First-principles data

| formula | symmetry | system | theory | remark | result |
|---|---|---|---|---|---|
| YP₅ | P2₁/m, monoclinic | T = 300 K | r2SCAN meta-GGA | - | κL along a 7.2 W m-1 K-1; κ_lat (b axis) 11 W m-1 K-1; κph ∥ c 10 W m-1 K-1 |
| TlIO₄ | I4₁/a, tetragonal | T = 300 K | r2SCAN meta-GGA | - | κph 0.68 W m-1 K-1; phonon thermal conductivity of the isotopically pure crystal 0.68 W m-1 K-1; phonon thermal conductivity for a grain size of 100 nm 0.61 W m-1 K-1; thermal diffusivity α (lattice only) 0.38 mm²/s; volumetric heat capacity at constant volume 1.81 MJ/(m³ K); anharmonic phonon line width in % of frequency (heat-capacity-weighted average) 7.8 |
| SrGe₂O₅ | Cmce, orthorhombic | T = 600 K | r2SCAN meta-GGA | - | κL along a 2.7 W m-1 K-1; κ_lat (b axis) 1.7 W m-1 K-1; κph ∥ c 1.2 W m-1 K-1 |
| BeZnTe₂ | I-42d, tetragonal | T = 300 K | r2SCAN+rVV10 | - | κph 17 W m-1 K-1; phonon thermal conductivity of the isotopically pure crystal 18 W m-1 K-1; phonon thermal conductivity for a grain size of 100 nm 6.3 W m-1 K-1; thermal diffusivity α (lattice only) 11 mm²/s; volumetric heat capacity at constant volume 1.49 MJ/(m³ K); anharmonic phonon line width in % of frequency (heat-capacity-weighted average) 0.51 |
| IrRu₃O₈ | Immm, orthorhombic | T = 300 K | r2SCAN meta-GGA | - | κL along a 92 W m-1 K-1; κ_lat (b axis) 59 W m-1 K-1; κph ∥ c 52 W m-1 K-1 |
| V₃B₄ | Immm, orthorhombic | T = 600 K | r2SCAN meta-GGA | metallic, and in good metals electrons carry most of the heat; by r2SCAN, their part is 72 W/(m K) at 300 K; the lattice part leaves out scattering by electrons, so may be too high | κL along a 49 W m-1 K-1; κ_lat (b axis) 44 W m-1 K-1; κph ∥ c 32 W m-1 K-1 |
| δ′-Ti₂N | - | T = 600 K | r2SCAN meta-GGA | metallic, and in good metals electrons carry most of the heat; by r2SCAN, their part is 19 W/(m K) at 300 K; the lattice part leaves out scattering by electrons, so may be too high | κph 23 W m-1 K-1; phonon thermal conductivity of the isotopically pure crystal 24 W m-1 K-1; phonon thermal conductivity for a grain size of 100 nm 14 W m-1 K-1; thermal diffusivity α (lattice only) 7.5 mm²/s; volumetric heat capacity at constant volume 3.05 MJ/(m³ K); anharmonic phonon line width in % of frequency (heat-capacity-weighted average) 1.0 |
| orthorhombic perovskite GaHoO₃ | - | T = 600 K | r2SCAN meta-GGA | - | κL along a 3.4 W m-1 K-1; κ_lat (b axis) 3.6 W m-1 K-1; κph ∥ c 3.5 W m-1 K-1 |